HSE06 on r2SCAN geometries run on amorphous indium gallium zinc oxide with an atomic ratio of In:Ga:Zn = 3:1:1, nearest metal to an H on metal at an O vacancy holding two H (charge +2) (remark: such values missed their lab check, which had only other elements; a learned potential made the glass) finished: average magnitude of C_Q = e²qQ/h for ¹¹⁵In over 4 sites where the species is In = 190 MHz, minimum magnitude of the ¹¹⁵In quadrupolar coupling constant C_Q over 4 In sites = 87 MHz, highest absolute value of C_Q(¹¹⁵In) across 4 sites occupied by indium = 332 MHz, spread (1 s.d.) in the absolute value of the nuclear quadrupole coupling constant C_Q of ¹¹⁵In among 4 sites where the atom is indium = 105 MHz